Si-centred dangling bond with O₂Si back-bonds near the interface of SiO2 grown on Si(111), 1.4 Å into the amorphous SiO2 from interface 1, total charge +1, reaction: Si-H + H on an anion → bare Si + H2
functional: r2SCAN + harmonic transition-state theory
remark: one path at one site in one model; the reactants have a lower arrangement; only H's modes are counted; no tunnelling; the same calculation in HSE06 missed its lab check
H/D KIE for the forward step at 125 °C: 5.1
H/D KIE for the forward step at 400 °C: 2.8

a regular Hf-O bond near the interface of amorphous HfO2 on amorphous InGa3Zn2O8, 3.0 Å into the amorphous HfO2 from interface 1, total charge 0, reaction: Hf-O + H2 → Hf-H + H-O
functional: r2SCAN + harmonic transition-state theory
remark: one path at one site in one model; the reactants have a lower arrangement; only H's modes are counted; no tunnelling; not checked against measurements
H/D KIE for the forward step at 125 °C: 2.7
H/D KIE for the forward step at 400 °C: 2.2

unsaturated bond on a Ge atom bonded to three other Ge atoms, close to the interface of GeO2 on Ge(001), 1.5 Å into the Ge from interface 2, total charge +1, reaction: Ge-H + H in a bond of the channel → bare Ge + H2
functional: r2SCAN + harmonic transition-state theory
remark: one path at one site in one model; an end point may not be fully relaxed; more than one step, with one saddle converged; only H's modes are counted; no tunnelling; not checked against measurements
H/D KIE for the forward step at 125 °C: 2.9
H/D KIE for the forward step at 400 °C: 2.0

•Si≡Si_2Ge defect in the near-interface region of nitrided SiO2 on Si-lattice-matched strained Si0.75Ge0.25(110), 0.6 Å into the Si0.75Ge0.25 from interface 1, total charge 0, reaction: Si• + H2 → Si-H + H
functional: r2SCAN + harmonic transition-state theory
remark: one path at one site in one model; the released atom ends up bonded, not free; only H's modes are counted; no tunnelling; the same calculation in HSE06 missed its lab check
H/D KIE for the forward step at 125 °C: 4.9
H/D KIE for the forward step at 400 °C: 2.9
deuterium kinetic isotope effect (kH/kD) for the backward reaction at 125 °C: 3.3
deuterium kinetic isotope effect (kH/kD) for the backward reaction at 400 °C: 2.0

a regular Ga-O bond near the interface of amorphous Al2O3 on amorphous In3GaZn2O8, 0.4 Å into the amorphous Al2O3 from interface 1, total charge 0, reaction: Ga-O + HF → Ga-F + H-O
functional: r2SCAN + harmonic transition-state theory
remark: one path at one site in one model; only H's modes are counted, with one too many at the saddle; no tunnelling; not checked against measurements
H/D KIE for the forward step at 125 °C: 1.0
H/D KIE for the forward step at 400 °C: 1.0

Si dangling bond back-bonded to three O atoms near the interface of SiO2 on the polar (0001) and (000-1) faces of 4H-SiC, 4.6 Å into the amorphous SiO2 from interface 1, the Si face, (0001), of 4H-SiC against SiO2, total charge 0, reaction: Si-Cl + H2O → Si-OH + HCl
functional: r2SCAN + harmonic transition-state theory
remark: one path at one site in one model; an end point may not be fully relaxed; a higher saddle may be missing; only H's modes are counted, with one too many at the saddle; no tunnelling; not checked against measurements
H/D KIE for the forward step at 125 °C: 1.0
H/D KIE for the forward step at 400 °C: 1.0

a regular Si-O bond near the interface of amorphous SiO2 on amorphous InGaZnO4 (model 2), 2.1 Å into the amorphous SiO2 from interface 1, total charge 0, reaction: Si-O + a free H atom → Si• + H-O
functional: r2SCAN + harmonic transition-state theory
remark: one path at one site in one model; an end point may not be fully relaxed; a higher saddle may be missing; more than one step, with one saddle converged; only H's modes are counted; no tunnelling; not checked against measurements
H/D KIE for the forward step at 125 °C: 1.0
H/D KIE for the forward step at 400 °C: 1.2

a regular Hf-O bond near the interface of monoclinic HfO2(001) on amorphous SiO2, 0.3 Å into the monoclinic HfO2 from interface 1, total charge 0, reaction: Hf-O + NH3 → Hf-NH2 + H-O
functional: r2SCAN + harmonic transition-state theory
remark: one path at one site in one model; only H's modes are counted, with one too many at the saddle; no tunnelling; not checked against measurements
H/D KIE for the forward step at 125 °C: 1.9
H/D KIE for the forward step at 400 °C: 1.4
deuterium kinetic isotope effect (kH/kD) for the backward reaction at 125 °C: 1.6
deuterium kinetic isotope effect (kH/kD) for the backward reaction at 400 °C: 1.3

a regular Al-O bond near the interface of amorphous Al2O3 on amorphous InGa3Zn2O8, 0.8 Å into the amorphous Al2O3 from interface 2, total charge 0, reaction: Al-O + H2 → Al-H + H-O
functional: r2SCAN + harmonic transition-state theory
remark: one path at one site in one model; only H's modes are counted, with one too many at the saddle; no tunnelling; not checked against measurements
H/D KIE for the forward step at 125 °C: 1.5
H/D KIE for the forward step at 400 °C: 1.4
deuterium kinetic isotope effect (kH/kD) for the backward reaction at 125 °C: 1.5
deuterium kinetic isotope effect (kH/kD) for the backward reaction at 400 °C: 1.2

defect-free O site near the all-amorphous interface of Al2O3 on InGaZnO4, 6.6 Å into the amorphous InGaZnO4 from interface 2, total charge +1, reaction: O-H → H on another O, sought towards the channel's middle
functional: r2SCAN + harmonic transition-state theory
remark: one path at one site in one model; may include a change elsewhere in the stack; only H's modes are counted; no tunnelling; not checked against measurements
H/D KIE for the forward step at 125 °C: 3.5
H/D KIE for the forward step at 400 °C: 2.3

Si4O5N2 on Si(001), Si dangling bond (backed by three Si, a centre of the Pb family) near the interface, 0.9 Å into the Si from interface 1, total charge 0, reaction: Si• + H2 → Si-H + H
functional: r2SCAN + harmonic transition-state theory
remark: one path at one site in one model; the released atom ends up bonded, not free; the reactants have a lower arrangement; only H's modes are counted; no tunnelling; the same calculation in HSE06 missed its lab check
H/D KIE for the forward step at 125 °C: 3.9
H/D KIE for the forward step at 400 °C: 2.5

N dangling bond (backed by three Ga) near the interface of SiO2 on the polar faces of GaN, 1.0 Å into the GaN from interface 2, the N face, (000-1), of GaN against SiO2, total charge 0, reaction: N• + H2 → N-H + H
functional: r2SCAN + harmonic transition-state theory
remark: one path at one site in one model; the reactants have a lower arrangement; only H's modes are counted; no tunnelling; not checked against measurements
H/D KIE for the forward step at 125 °C: 3.0
H/D KIE for the forward step at 400 °C: 2.3